Bi1 Gd2 O2 (I4/mmm) (+1% axial strain along [001] at fixed cross-section) was studied in r²SCAN (remark: without LO-TO splitting), where its highest optical phonon frequency at Γ equals 507 cm⁻¹.